First-principles data

According to r2SCAN, rhombohedral TlSc2C in R-3m, rhombohedral has a ΔEf of -0.64 eV atom⁻¹.